DFT results

A neutral Au vacancy defect in monoclinic Au2BaSb2 (No. 11) (Au-rich growth conditions) was studied in r2SCAN, where its defect formation enthalpy ΔH_f equals 0.37 eV.
Within HSE06, orthorhombic Cu2K2SnTe4 (No. 42) is found to have a magnetic moment per atom of 0.00 μ_B/atom.